Relaxed structures from a DFT study of C on Si's site near the interface of SiO2 on 4H-SiC(11-20)

They can include metastable forms and reference structures, such as a clean host or a free molecule. Learned potentials proposed many of the starting structures, and made any amorphous part.

A periodic cell (C81H4O57Si105, charge +2), relaxed in r2SCAN:
247
Lattice="10.6618 0 0 0 10.0772 0 0.455 0.5969 26.1351" pbc="T T T"
C 2.739 2.073 0.545
Si 2.802 0.15 0.617
C 4.557 7.057 0.631
Si 6.347 7.59 0.621
C 6.427 9.496 0.602
Si 6.336 2.7 0.732
C 6.35 4.558 0.721
Si 4.558 5.173 0.676
C 10.044 7.22 0.722
Si 8.133 0.131 0.824
Si 0.937 2.652 0.761
C 0.934 4.539 0.792
Si 9.93 5.343 0.784
C 1.089 9.512 0.761
C 8.003 1.967 0.938
Si 1.176 7.663 0.884
Si 0.138 0.148 2.249
Si 5.448 0.129 2.157
C 5.433 2.02 2.231
Si 3.657 2.663 2.157
C 3.692 4.541 2.214
C 7.267 7.089 2.193
Si 3.725 7.699 2.238
Si 9.059 7.729 2.249
C 3.677 9.606 2.188
C 0.117 2.037 2.284
Si 9.037 2.719 2.262
C 9.028 4.611 2.271
Si 1.917 5.158 2.291
Si 7.248 5.203 2.272
C 9.044 9.595 2.289
C 1.986 7.026 2.363
C 2.8 2.044 3.733
C 6.359 9.598 3.718
Si 2.81 0.15 3.753
Si 8.132 0.158 3.793
C 8.116 2.055 3.795
Si 1.024 2.668 3.807
Si 6.338 2.666 3.775
C 1.026 4.547 3.818
C 6.349 4.554 3.778
Si 4.577 5.185 3.768
Si 9.92 5.2 3.818
C 4.612 7.084 3.763
C 9.926 7.088 3.792
Si 1.045 7.704 3.83
Si 6.379 7.711 3.754
C 1.04 9.593 3.776
Si 5.467 0.149 5.287
Si 0.14 0.151 5.323
C 0.135 2.043 5.334
C 5.461 2.044 5.31
Si 3.687 2.672 5.29
Si 9.03 2.684 5.336
C 3.693 4.56 5.307
C 9.023 4.565 5.335
Si 1.919 5.191 5.343
Si 7.246 5.193 5.322
C 1.928 7.084 5.349
C 7.256 7.088 5.298
Si 3.704 7.709 5.308
Si 9.03 7.713 5.325
C 3.695 9.598 5.293
C 9.021 9.602 5.322
C 2.8 2.049 6.832
C 4.589 7.088 6.84
Si 6.363 7.713 6.841
C 6.356 9.602 6.831
Si 2.804 10.231 6.841
C 8.126 2.049 6.857
Si 1.026 2.676 6.872
Si 6.352 2.676 6.854
C 1.028 4.562 6.874
C 6.357 4.563 6.855
Si 4.583 5.195 6.851
Si 9.917 5.2 6.87
C 9.919 7.092 6.859
Si 1.035 7.714 6.875
C 1.027 9.602 6.858
Si 8.132 10.232 6.857
C 5.462 2.052 8.392
C 10.792 2.055 8.412
Si 3.684 2.677 8.375
Si 9.021 2.684 8.399
C 3.695 4.564 8.389
C 9.025 4.568 8.397
Si 1.92 5.199 8.409
Si 7.25 5.2 8.393
C 1.924 7.093 8.404
C 7.254 7.093 8.379
Si 3.699 7.714 8.379
Si 9.029 7.719 8.395
C 3.689 9.603 8.38
C 9.019 9.607 8.392
Si 5.464 10.233 8.38
Si 10.795 10.238 8.4
C 2.789 2.051 9.905
C 8.121 2.057 9.931
Si 6.347 2.683 9.935
C 1.032 4.571 9.949
C 6.362 4.569 9.934
Si 4.587 5.199 9.927
Si 9.921 5.205 9.93
C 4.594 7.091 9.905
C 9.926 7.097 9.927
Si 1.036 7.723 9.939
Si 6.369 7.719 9.916
C 1.017 9.614 9.94
C 6.35 9.609 9.921
Si 2.794 10.234 9.921
Si 8.126 10.238 9.927
Si 1.016 2.686 9.955
Si 3.666 2.679 11.433
C 7.283 7.099 11.446
Si 3.706 7.709 11.435
C 5.442 2.06 11.483
C 10.775 2.077 11.522
Si 9.004 2.692 11.466
C 3.698 4.559 11.466
C 9.036 4.575 11.463
Si 1.931 5.209 11.485
Si 7.26 5.204 11.466
C 1.932 7.101 11.469
Si 9.054 7.731 11.466
C 3.68 9.599 11.463
C 9.01 9.618 11.463
Si 5.445 10.244 11.459
Si 10.786 10.254 11.483
C 2.737 2.034 12.922
C 4.651 7.037 12.911
C 8.077 2.043 13
Si 6.328 2.691 13.023
C 6.377 4.567 13.026
Si 4.598 5.16 13.008
Si 9.952 5.234 12.979
C 9.957 7.115 13.012
Si 1.077 7.745 13.02
Si 6.389 7.733 12.959
C 1.001 9.621 13.021
C 6.309 9.626 12.993
Si 2.768 10.232 12.995
Si 8.089 10.223 12.996
Si 1.014 2.731 13.073
C 1.083 4.624 13.06
Si 3.55 2.607 14.445
Si 8.968 2.738 14.443
Si 3.867 7.675 14.416
C 9.04 4.615 14.485
Si 7.292 5.299 14.505
C 2.08 7.216 14.546
C 7.264 7.158 14.509
Si 9.026 7.703 14.539
C 3.719 9.531 14.498
C 8.988 9.56 14.48
Si 10.699 10.22 14.525
C 5.354 2.034 14.596
C 10.713 2.039 14.6
C 3.725 4.501 14.598
Si 1.99 5.332 14.613
Si 5.47 10.212 14.588
H 8.5 9.939 15.386
H 2.868 2.086 15.646
O 0.962 5.058 15.842
O 4.766 7.261 15.753
O 3.064 9.492 15.81
O 6.207 9.465 15.847
O 5.488 2.692 15.868
O 6.439 4.995 15.87
Si 10.016 5.319 15.929
O 9.707 6.929 15.864
O 0.564 9.479 15.88
O 8.421 2.349 15.953
O 0.31 2.432 16.009
Si 4.982 4.299 15.996
Si 6.305 7.818 15.982
Si 1.783 8.418 15.975
Si 9.642 2.814 16.944
O 9.585 4.432 17.228
O 4.347 4.605 17.432
O 6.96 7.505 17.435
O 1.659 7.62 17.361
O 9.58 2.069 18.34
Si 7.168 8.194 18.898
Si 4.558 4.312 18.999
Si 1.719 7.828 18.958
O 8.604 8.961 18.962
O 5.842 9.107 19.114
O 3.306 8.03 19.235
O 4.103 2.814 19.318
O 0.635 8.981 19.341
O 6.127 4.447 19.368
O 3.649 10.439 19.579
Si 4.394 9.055 19.83
Si 9.271 2.167 19.915
O 3.688 5.313 19.891
O 1.361 6.52 19.856
Si 9.84 9.283 19.983
O 7.21 7.168 20.14
Si 3.34 1.761 20.241
O 7.737 2.538 20.24
O 1.758 2.072 20.272
O 9.681 0.73 20.486
O 10.166 3.281 20.669
Si 6.864 3.822 20.664
Si 2.436 5.751 20.802
Si 0.972 3.047 21.278
O 7.758 4.97 21.37
O 9.739 8.466 21.372
O 4.609 8.713 21.401
O 1.712 4.465 21.46
Si 7.172 6.464 21.581
O 3.81 1.735 21.79
O 5.753 3.439 21.765
O 3.014 6.669 22.011
O 5.652 6.414 22.143
Si 4.405 7.426 22.361
Si 5.019 2.328 22.653
O 8.052 7.176 22.745
O 0.867 2.357 22.771
Si 9.018 8.474 22.803
O 6.106 1.202 23.011
O 8.154 9.814 23.135
O 9.847 3.935 23.828
O 8.333 2.309 23.936
O 4.422 7.93 23.893
Si 7.337 0.845 23.959
O 4.444 2.942 24.016
C 8.634 3.557 24.019
O 10.136 8.332 23.969
Si 0.722 3.191 24.13
O 2.101 4.038 24.334
O 7.717 4.451 24.264
Si 3.54 3.683 25.103
O 7.499 7.366 25.44
Si 3.966 8.355 25.366
Si 10.314 9.02 25.411
O 6.607 10.628 25.39
O 4.257 5.094 25.508
Si 7.845 5.751 25.47
O 0.975 10.005 25.53
O 3.917 9.997 25.489
O 0.482 2.632 25.625
O 9.177 10.189 25.559
H 6.083 2.858 25.666
O 9.429 5.569 25.654
O 2.472 7.761 25.688
H 1.914 5.531 26.056

A periodic cell (C81H4O57Si105, charge +2), relaxed in r2SCAN:
247
Lattice="10.6618 0 0 0 10.0772 0 0.455 0.5969 26.1351" pbc="T T T"
C 8.136 2.036 0.467
Si 2.82 0.193 0.638
C 2.831 2.115 0.585
C 6.27 4.539 0.596
Si 9.93 5.4 0.622
C 4.58 7.101 0.633
Si 6.299 2.667 0.675
C 0.928 4.55 0.728
Si 4.503 5.212 0.658
C 10.07 7.259 0.731
Si 6.348 7.695 0.724
C 6.4 9.555 0.714
Si 8.113 0.138 0.802
Si 1.043 2.648 0.81
C 1.11 9.54 0.774
Si 1.199 7.695 0.899
Si 9.058 2.744 2.118
C 9.028 4.634 2.104
Si 0.152 0.181 2.248
Si 5.439 0.174 2.213
C 5.479 2.055 2.21
Si 3.707 2.698 2.177
C 3.682 4.576 2.204
Si 7.26 5.229 2.154
C 7.286 7.109 2.205
Si 9.068 7.764 2.242
C 3.682 9.635 2.2
C 0.133 2.066 2.272
Si 1.902 5.18 2.27
Si 3.735 7.729 2.254
C 9.044 9.651 2.258
C 2 7.045 2.365
C 2.812 2.073 3.723
C 8.146 2.099 3.671
Si 6.366 2.699 3.746
C 6.359 4.584 3.69
Si 9.913 5.221 3.739
C 6.372 9.623 3.73
Si 2.811 0.179 3.763
Si 8.139 0.202 3.779
Si 1.029 2.693 3.807
C 1.017 4.571 3.786
Si 4.582 5.215 3.751
C 4.624 7.111 3.764
C 9.929 7.115 3.766
Si 1.052 7.727 3.829
Si 6.39 7.733 3.771
C 1.042 9.616 3.77
Si 0.146 0.173 5.323
Si 5.477 0.174 5.297
C 0.141 2.064 5.317
C 5.483 2.071 5.279
Si 3.701 2.693 5.287
Si 9.031 2.699 5.275
C 3.701 4.583 5.285
C 9.024 4.584 5.264
Si 1.921 5.211 5.327
Si 7.25 5.214 5.277
C 1.933 7.105 5.34
C 7.264 7.107 5.294
Si 3.71 7.732 5.314
Si 9.035 7.735 5.315
C 3.702 9.621 5.291
C 9.027 9.629 5.298
Si 2.811 0.172 6.846
Si 8.139 0.175 6.847
C 2.811 2.067 6.821
C 8.14 2.07 6.811
Si 6.363 2.691 6.839
C 6.365 4.58 6.816
Si 4.588 5.21 6.841
Si 9.918 5.212 6.835
C 4.595 7.104 6.835
C 9.923 7.108 6.84
Si 6.369 7.729 6.845
C 6.364 9.619 6.829
Si 1.031 2.69 6.866
C 1.032 4.577 6.851
Si 1.039 7.73 6.874
C 1.033 9.618 6.85
C 5.473 2.065 8.376
C 10.801 2.066 8.399
Si 3.694 2.686 8.375
Si 9.026 2.69 8.377
C 3.701 4.575 8.376
C 9.03 4.578 8.364
Si 1.924 5.207 8.401
Si 7.255 5.208 8.376
C 1.927 7.103 8.397
C 7.258 7.103 8.373
Si 3.704 7.725 8.383
Si 9.033 7.728 8.389
C 3.696 9.613 8.378
C 9.025 9.618 8.378
Si 5.472 10.246 8.384
Si 10.802 10.249 8.4
C 2.8 2.056 9.901
C 8.132 2.063 9.912
Si 6.355 2.684 9.935
C 1.038 4.574 9.937
C 6.369 4.573 9.917
Si 4.592 5.201 9.927
Si 9.924 5.206 9.916
C 4.598 7.094 9.903
C 9.928 7.101 9.918
Si 1.039 7.726 9.94
Si 6.373 7.724 9.921
C 1.023 9.618 9.935
C 6.355 9.614 9.921
Si 2.801 10.239 9.927
Si 8.133 10.244 9.924
Si 1.025 2.687 9.955
Si 3.678 2.673 11.442
C 9.042 4.573 11.449
C 7.284 7.098 11.449
Si 3.71 7.706 11.441
C 5.455 2.061 11.48
C 10.784 2.075 11.515
Si 9.013 2.685 11.459
C 3.704 4.556 11.463
Si 1.937 5.204 11.484
Si 7.264 5.201 11.463
C 1.934 7.098 11.468
Si 9.055 7.729 11.466
C 3.686 9.596 11.465
C 9.015 9.615 11.457
Si 5.451 10.245 11.468
Si 10.791 10.252 11.485
C 2.746 2.026 12.923
C 4.651 7.027 12.916
C 8.091 2.037 12.987
Si 6.338 2.677 13.045
C 6.384 4.561 13.022
Si 4.603 5.149 13.016
Si 9.956 5.222 12.974
C 9.956 7.104 13.011
Si 1.076 7.734 13.025
Si 6.387 7.729 12.969
C 1.006 9.611 13.022
C 6.311 9.62 13.004
Si 2.774 10.222 13.007
Si 8.09 10.217 12.994
Si 1.028 2.716 13.075
C 1.088 4.613 13.057
Si 8.975 2.719 14.435
Si 3.859 7.664 14.421
Si 3.575 2.578 14.453
C 9.042 4.597 14.483
Si 7.291 5.285 14.505
C 7.265 7.145 14.523
Si 9.025 7.689 14.542
C 3.728 9.506 14.507
C 8.991 9.545 14.477
Si 10.699 10.207 14.523
C 5.366 2.023 14.583
C 10.718 2.023 14.6
C 3.73 4.485 14.611
Si 1.993 5.311 14.617
C 2.073 7.193 14.556
Si 5.459 10.203 14.608
H 8.496 9.926 15.378
H 2.869 2.061 15.643
O 0.961 5.031 15.847
O 4.756 7.235 15.763
O 3.063 9.46 15.836
O 8.421 2.325 15.949
O 5.472 2.676 15.901
O 6.443 4.99 15.876
Si 10.015 5.291 15.927
O 9.702 6.904 15.871
O 6.205 9.435 15.871
O 0.559 9.463 15.883
O 0.315 2.401 16.023
Si 4.997 4.267 16.006
Si 6.293 7.787 15.998
Si 1.777 8.4 15.976
Si 9.642 2.778 16.939
O 9.588 4.396 17.235
O 1.619 7.625 17.388
O 4.395 4.584 17.471
O 6.911 7.436 17.49
O 9.562 2.013 18.341
Si 7.143 8.118 18.944
Si 4.577 4.322 19.036
Si 1.691 7.797 18.978
O 8.575 8.884 18.982
O 5.835 9.034 19.177
O 3.259 8.065 19.274
O 4.013 2.88 19.44
O 6.148 4.415 19.446
O 0.586 8.904 19.45
O 3.72 10.474 19.62
Si 9.278 2.113 19.913
O 3.773 5.392 19.925
O 1.379 6.477 19.883
Si 4.378 9.048 19.863
Si 9.777 9.218 20.019
Si 3.326 1.752 20.328
O 7.75 2.486 20.281
O 7.247 7.176 20.306
O 1.729 1.963 20.423
O 9.641 0.665 20.528
O 10.173 3.254 20.632
Si 6.877 3.753 20.723
Si 2.476 5.73 20.817
Si 0.942 3.041 21.323
O 1.767 4.417 21.439
O 9.544 8.343 21.398
O 4.598 8.68 21.429
O 7.764 4.907 21.482
Si 7.154 6.369 21.676
O 5.766 3.387 21.819
O 3.81 1.694 21.873
O 3.029 6.626 22.065
O 5.69 6.437 22.305
Si 4.388 7.428 22.417
Si 5.021 2.297 22.722
O 0.684 2.459 22.841
Si 9.026 8.462 22.887
O 6.091 1.164 23.099
O 8.147 6.945 23.104
O 7.999 9.646 23.203
O 4.423 7.982 23.92
O 4.441 2.975 24.046
O 10.204 8.392 23.965
Si 7.248 0.706 24.092
O 8.242 2.088 24.259
Si 0.744 3.111 24.294
O 2.083 4.032 24.354
O 9.764 3.572 24.6
Si 8.106 6.44 24.828
Si 3.539 3.722 25.127
C 8.896 2.775 25.151
O 7.058 5.286 25.238
O 9.554 5.941 25.3
Si 3.971 8.407 25.393
Si 10.346 9.04 25.45
O 4.178 5.174 25.489
O 7.633 7.824 25.489
O 0.997 10.004 25.539
O 3.885 10.044 25.486
O 6.468 10.496 25.477
H 6.06 2.823 25.606
O 9.147 10.139 25.559
O 0.811 2.368 25.71
O 2.489 7.783 25.702
H 1.964 5.531 26.026

A periodic cell (C81H4O57Si105, charge -1, net moment 1 μB), relaxed in r2SCAN:
247
Lattice="10.6618 0 0 0 10.0772 0 0.455 0.5969 26.1351" pbc="T T T"
C 8.157 2.066 0.482
Si 2.807 0.168 0.636
C 2.83 2.087 0.598
C 6.337 4.636 0.63
Si 6.37 2.747 0.674
C 0.882 4.519 0.732
Si 4.558 5.206 0.662
Si 9.839 5.343 0.663
C 4.549 7.102 0.663
C 10.054 7.203 0.742
Si 6.329 7.705 0.678
C 6.414 9.584 0.655
Si 8.14 0.189 0.76
Si 1.025 2.618 0.784
C 1.096 9.506 0.781
Si 1.17 7.661 0.898
Si 9.031 2.729 2.101
Si 0.136 0.169 2.237
Si 5.451 0.189 2.162
C 5.479 2.074 2.204
Si 3.711 2.69 2.164
C 3.679 4.568 2.207
C 9.004 4.619 2.199
Si 1.89 5.162 2.248
Si 7.227 5.226 2.193
C 7.262 7.121 2.213
Si 3.718 7.721 2.248
Si 9.048 7.757 2.225
C 3.683 9.63 2.207
C 0.127 2.054 2.279
C 9.034 9.641 2.26
C 1.984 7.029 2.377
Si 2.808 0.174 3.749
C 2.808 2.068 3.732
C 8.139 2.088 3.696
Si 6.36 2.698 3.739
C 6.347 4.584 3.746
Si 4.572 5.207 3.749
C 6.359 9.627 3.723
Si 8.133 0.194 3.761
Si 1.022 2.682 3.791
C 1.011 4.562 3.794
Si 9.898 5.209 3.753
C 4.612 7.106 3.773
C 9.915 7.107 3.777
Si 1.036 7.716 3.82
Si 6.38 7.737 3.754
C 1.038 9.608 3.775
Si 0.14 0.167 5.309
Si 5.471 0.173 5.279
C 0.135 2.059 5.323
C 5.474 2.068 5.292
Si 3.693 2.688 5.279
Si 9.021 2.693 5.269
C 3.689 4.578 5.299
C 9.017 4.579 5.297
Si 1.911 5.204 5.316
Si 7.24 5.211 5.288
C 1.925 7.098 5.346
C 7.254 7.108 5.303
Si 3.703 7.726 5.303
Si 9.026 7.731 5.306
C 3.696 9.616 5.295
C 9.019 9.624 5.304
Si 2.806 0.167 6.835
Si 8.134 0.171 6.838
C 2.803 2.063 6.828
C 8.133 2.066 6.824
Si 6.355 2.688 6.836
C 6.358 4.578 6.838
Si 4.581 5.206 6.837
Si 9.91 5.207 6.837
C 4.588 7.101 6.841
C 9.916 7.104 6.847
Si 6.363 7.727 6.838
C 6.357 9.617 6.831
Si 1.023 2.685 6.856
C 1.025 4.574 6.858
Si 1.033 7.725 6.865
C 1.027 9.614 6.853
C 5.467 2.062 8.385
C 10.795 2.063 8.402
Si 3.688 2.683 8.37
Si 9.018 2.687 8.373
C 3.695 4.572 8.382
C 9.025 4.576 8.377
Si 1.918 5.204 8.394
Si 7.248 5.206 8.379
C 1.923 7.1 8.398
C 7.253 7.102 8.38
Si 3.7 7.721 8.376
Si 9.029 7.726 8.383
C 3.691 9.611 8.379
C 9.02 9.616 8.381
Si 5.468 10.243 8.377
Si 10.798 10.246 8.391
C 2.795 2.054 9.903
C 8.126 2.061 9.916
Si 1.02 2.685 9.948
Si 6.35 2.682 9.934
C 1.034 4.573 9.938
C 6.365 4.572 9.926
Si 4.588 5.199 9.924
Si 9.919 5.205 9.914
C 4.595 7.093 9.905
C 9.925 7.1 9.92
Si 1.037 7.725 9.933
Si 6.371 7.723 9.921
C 1.019 9.617 9.934
C 6.352 9.613 9.923
Si 2.799 10.237 9.921
Si 8.13 10.243 9.919
Si 3.674 2.673 11.439
C 9.039 4.574 11.45
Si 3.711 7.705 11.439
C 5.451 2.06 11.484
C 10.78 2.075 11.511
Si 9.008 2.686 11.456
C 3.702 4.556 11.464
Si 1.934 5.203 11.478
Si 7.26 5.201 11.465
C 1.934 7.098 11.463
C 7.282 7.099 11.456
Si 9.054 7.729 11.463
C 3.685 9.595 11.462
C 9.013 9.617 11.457
Si 5.45 10.243 11.468
Si 10.79 10.252 11.479
C 2.743 2.026 12.92
C 4.655 7.026 12.914
C 8.088 2.04 12.984
Si 6.335 2.679 13.048
C 1.086 4.615 13.05
C 6.384 4.563 13.023
Si 4.602 5.149 13.017
Si 9.954 5.227 12.969
C 9.955 7.11 13.008
Si 1.079 7.735 13.019
Si 6.39 7.728 12.983
C 1.006 9.613 13.016
C 6.312 9.619 13.005
Si 2.775 10.222 13.001
Si 8.089 10.22 12.993
Si 1.025 2.718 13.066
Si 8.977 2.729 14.427
Si 3.869 7.665 14.421
Si 3.575 2.579 14.451
C 9.041 4.607 14.474
Si 7.286 5.29 14.513
C 7.259 7.149 14.542
C 2.081 7.195 14.535
Si 9.018 7.694 14.541
C 3.73 9.508 14.494
C 8.991 9.551 14.474
Si 10.702 10.208 14.52
C 5.364 2.02 14.583
C 10.718 2.028 14.585
C 3.729 4.483 14.604
Si 1.998 5.315 14.607
Si 5.463 10.197 14.614
H 8.497 9.927 15.378
H 2.864 2.06 15.635
O 0.963 5.038 15.829
O 4.758 7.24 15.759
O 3.062 9.465 15.816
O 8.425 2.34 15.934
O 5.452 2.667 15.903
O 6.434 4.969 15.868
Si 10.019 5.306 15.917
O 9.717 6.918 15.855
O 6.201 9.435 15.874
O 0.567 9.454 15.868
O 0.315 2.425 15.995
Si 4.981 4.263 16.027
Si 1.787 8.39 15.971
Si 6.297 7.784 16.069
Si 9.647 2.801 16.93
O 9.583 4.42 17.211
O 1.673 7.569 17.34
O 4.343 4.579 17.459
O 6.894 7.402 17.526
O 9.603 2.05 18.313
Si 1.697 7.832 18.94
Si 4.532 4.343 19.051
Si 7.125 7.917 19.119
O 8.575 8.7 19.079
O 3.248 8.148 19.228
O 0.586 8.973 19.231
O 5.857 8.951 19.227
O 3.919 2.922 19.441
O 6.106 4.383 19.378
O 3.854 10.523 19.648
O 1.349 6.523 19.838
Si 9.249 2.121 19.889
O 3.71 5.443 19.875
Si 4.406 9.047 19.901
Si 9.825 9.198 19.985
O 7.718 2.506 20.156
O 9.585 0.656 20.403
Si 3.341 1.757 20.368
O 1.732 1.902 20.403
O 7.119 6.943 20.363
O 10.172 3.205 20.646
Si 6.868 3.776 20.678
Si 2.415 5.744 20.795
Si 0.951 2.981 21.32
O 1.738 4.392 21.361
O 9.979 8.518 21.431
O 7.777 4.829 21.455
O 4.483 8.697 21.473
O 5.721 3.347 21.722
O 3.784 1.733 21.928
O 2.909 6.648 22.047
Si 7.135 6.205 22.075
O 5.505 6.343 22.17
Si 4.324 7.382 22.402
Si 5.071 2.288 22.725
O 8.152 7.292 22.67
O 0.814 2.367 22.821
Si 9.124 8.517 22.791
O 6.145 1.15 23.047
O 8.199 9.794 23.128
O 7.125 5.501 23.842
O 4.368 7.919 23.924
Si 7.387 0.79 24.015
O 10.224 8.319 23.973
O 4.587 2.956 24.107
O 8.449 2.019 24.16
Si 0.754 3.055 24.273
O 9.925 3.677 24.447
O 2.15 3.936 24.359
H 8.007 3.837 24.817
C 8.774 3.084 24.986
Si 3.595 3.677 25.131
Si 7.659 6.021 25.237
Si 3.955 8.369 25.393
Si 10.325 8.961 25.43
O 6.538 10.595 25.42
O 4.194 5.142 25.529
O 7.472 7.656 25.48
O 3.885 10.011 25.498
O 9.253 5.772 25.563
O 0.991 9.932 25.558
O 9.155 10.057 25.601
O 0.814 2.315 25.71
O 2.477 7.742 25.724
H 1.888 5.498 26.006

A periodic cell (C81H4O57Si105, charge -1, net moment 1 μB), relaxed in r2SCAN:
247
Lattice="10.6618 0 0 0 10.0772 0 0.455 0.5969 26.1351" pbc="T T T"
C 2.798 2.173 0.505
C 1.044 9.552 0.645
C 8.091 1.949 0.677
Si 6.299 2.74 0.744
Si 0.976 2.754 0.708
C 0.919 4.606 0.741
C 6.38 4.594 0.654
Si 4.597 5.209 0.718
Si 9.86 5.321 0.665
C 4.563 7.064 0.697
C 10.024 7.19 0.731
Si 6.325 7.636 0.706
C 6.344 9.514 0.698
Si 1.172 7.703 0.849
Si 8.051 0.055 0.867
Si 3.659 2.65 2.145
Si 5.351 0.138 2.176
Si 0.174 0.175 2.198
C 5.445 2.043 2.229
C 0.136 2.067 2.22
Si 9.043 2.714 2.198
C 3.684 4.546 2.219
C 9.019 4.597 2.208
Si 1.912 5.197 2.248
Si 7.246 5.205 2.224
C 7.267 7.093 2.241
C 1.972 7.062 2.345
Si 9.054 7.718 2.251
Si 3.712 7.766 2.259
C 3.659 9.594 2.251
C 9.06 9.603 2.277
Si 2.812 0.139 3.72
C 2.794 2.045 3.726
C 8.131 2.063 3.728
C 6.362 9.608 3.728
Si 8.129 0.164 3.782
Si 1.028 2.674 3.77
Si 6.339 2.669 3.76
C 1.023 4.557 3.784
C 6.35 4.556 3.758
Si 4.572 5.188 3.761
Si 9.914 5.194 3.767
C 4.605 7.075 3.782
C 9.921 7.085 3.788
Si 1.038 7.719 3.808
Si 6.367 7.719 3.772
C 1.022 9.606 3.762
Si 5.46 0.146 5.281
Si 0.139 0.154 5.3
C 0.131 2.049 5.306
C 5.463 2.045 5.301
Si 3.682 2.666 5.274
Si 9.018 2.676 5.29
C 3.688 4.556 5.305
C 9.019 4.562 5.303
Si 1.915 5.192 5.315
Si 7.24 5.192 5.298
C 1.922 7.088 5.337
C 7.253 7.087 5.313
Si 3.702 7.715 5.304
Si 9.024 7.712 5.315
C 3.684 9.602 5.312
C 9.021 9.604 5.314
C 2.797 2.045 6.827
C 8.127 2.047 6.833
Si 1.022 2.67 6.847
Si 6.348 2.668 6.84
C 6.356 4.558 6.843
Si 4.578 5.189 6.84
Si 9.911 5.191 6.842
C 4.585 7.082 6.845
Si 6.359 7.709 6.844
C 1.023 9.6 6.848
C 6.353 9.598 6.836
Si 2.803 10.226 6.838
Si 8.129 10.229 6.844
C 1.025 4.559 6.855
C 9.916 7.086 6.852
Si 1.032 7.711 6.859
C 5.461 2.044 8.387
C 10.791 2.047 8.394
Si 3.682 2.666 8.367
Si 9.015 2.67 8.376
C 3.693 4.555 8.384
C 9.023 4.559 8.38
Si 1.917 5.188 8.392
Si 7.246 5.188 8.382
C 1.92 7.084 8.395
C 7.251 7.083 8.384
Si 3.698 7.706 8.377
Si 9.027 7.709 8.386
C 3.687 9.594 8.386
C 9.017 9.598 8.384
Si 5.462 10.225 8.378
Si 10.794 10.229 8.385
C 2.791 2.037 9.901
C 8.122 2.044 9.916
Si 1.017 2.668 9.939
Si 6.345 2.665 9.933
C 1.032 4.556 9.936
C 6.362 4.554 9.928
Si 4.585 5.182 9.923
Si 9.918 5.188 9.915
C 4.592 7.076 9.905
C 9.923 7.083 9.922
Si 1.035 7.708 9.93
Si 6.368 7.705 9.921
C 1.016 9.6 9.93
C 6.349 9.596 9.924
Si 2.796 10.22 9.92
Si 8.126 10.225 9.919
Si 3.671 2.657 11.434
Si 3.708 7.689 11.437
C 5.447 2.043 11.481
C 10.776 2.058 11.5
Si 9.005 2.669 11.452
C 3.699 4.54 11.463
C 9.036 4.557 11.451
Si 1.932 5.188 11.475
Si 7.257 5.184 11.466
C 1.931 7.081 11.462
C 7.28 7.082 11.455
Si 9.052 7.712 11.464
C 3.682 9.579 11.46
C 9.01 9.599 11.456
Si 5.446 10.226 11.464
Si 10.786 10.235 11.472
C 2.74 2.011 12.913
C 4.651 7.01 12.912
C 8.083 2.023 12.979
Si 1.023 2.702 13.049
Si 6.331 2.663 13.043
C 6.38 4.546 13.023
C 1.083 4.6 13.049
Si 4.598 5.133 13.014
Si 9.95 5.21 12.971
C 9.952 7.092 13.01
Si 1.075 7.719 13.017
Si 6.387 7.711 12.979
C 1.003 9.595 13.008
C 6.309 9.603 13
Si 2.772 10.207 12.994
Si 8.086 10.202 12.99
Si 3.57 2.564 14.444
Si 8.976 2.71 14.416
Si 3.864 7.653 14.416
C 9.037 4.588 14.477
Si 7.28 5.273 14.513
C 7.255 7.133 14.538
C 2.077 7.184 14.539
Si 9.015 7.676 14.543
C 3.728 9.497 14.486
C 8.988 9.533 14.472
Si 10.698 10.192 14.505
C 5.36 2.006 14.576
C 10.719 2.012 14.557
C 3.724 4.467 14.6
Si 1.994 5.302 14.607
Si 5.459 10.184 14.604
H 8.499 9.913 15.376
H 2.865 2.045 15.63
O 0.961 5.032 15.833
O 4.751 7.23 15.755
O 3.064 9.463 15.808
O 8.443 2.307 15.927
O 5.455 2.652 15.895
O 6.427 4.958 15.87
Si 10.015 5.284 15.922
O 9.706 6.896 15.862
O 6.198 9.425 15.864
O 0.565 9.45 15.86
O 0.34 2.417 15.955
Si 4.976 4.245 16.021
Si 1.79 8.392 15.967
Si 6.29 7.775 16.053
Si 9.68 2.763 16.904
O 9.595 4.377 17.213
O 4.321 4.553 17.447
O 1.687 7.606 17.358
O 6.889 7.398 17.51
O 9.692 1.958 18.26
Si 1.676 7.904 18.949
Si 4.527 4.397 19.046
Si 7.093 7.934 19.088
O 8.536 8.73 19.072
O 0.537 9.02 19.227
O 5.829 8.968 19.184
O 6.106 4.453 19.34
O 3.197 8.287 19.282
O 3.895 3.01 19.52
O 3.961 0.531 19.782
Si 9.292 2.125 19.816
O 3.714 5.548 19.815
O 1.335 6.593 19.841
Si 4.425 9.092 19.946
O 7.778 2.6 20.003
Si 9.78 9.217 19.984
O 7.066 6.956 20.327
O 9.55 0.676 20.426
Si 3.392 1.831 20.476
O 1.778 1.902 20.546
O 10.213 3.239 20.522
Si 6.947 3.852 20.591
Si 2.425 5.809 20.761
Si 0.937 3.064 21.3
O 1.761 4.442 21.289
O 7.848 4.912 21.385
O 9.911 8.486 21.419
O 4.574 8.658 21.493
O 5.865 3.34 21.656
O 3.872 1.85 22.024
Si 7.122 6.246 22.032
O 2.915 6.681 22.033
O 5.489 6.234 22.162
Si 4.36 7.337 22.409
O 7.831 7.573 22.635
Si 5.215 2.379 22.741
O 0.624 2.594 22.826
Si 9.046 8.566 22.767
O 6.284 1.238 23.106
O 8.389 10.009 23.119
O 7.294 5.504 23.783
O 4.438 7.821 23.944
O 10.058 8.222 23.993
Si 7.443 0.761 24.114
O 4.843 3.138 24.098
Si 1.467 2.651 24.182
O 2.408 3.991 24.183
O 8.399 2.237 24.402
O 2.444 1.418 24.503
Si 3.752 3.778 25.086
Si 7.74 5.929 25.236
C 8.76 2.824 25.443
Si 4.007 8.307 25.402
Si 10.162 8.91 25.433
O 0.544 2.832 25.531
O 4.285 5.239 25.527
O 9.34 5.58 25.528
O 7.555 7.566 25.549
O 4.046 9.922 25.488
O 0.705 10 25.541
O 6.534 10.559 25.452
O 8.974 10.043 25.582
H 6.118 2.823 25.685
O 2.47 7.788 25.67
Si 2.993 0.961 26.039
H 1.904 5.56 25.988
